{"compound": "Zr₂Co₂Al", "space_group": "Immm", "system": "neutral B in an interstitial position (Bᵢ), supercell of 30 atoms", "method": "r2SCAN meta-GGA", "largest displacement of a host atom [angstrom]": 0.281}
{"compound": "Ag₂PdO₂", "space_group": "C2/m", "system": "neutral O monovacancy (V_O), supercell of 35 atoms", "method": "r2SCAN meta-GGA", "largest displacement of a host atom [angstrom]": 0.404}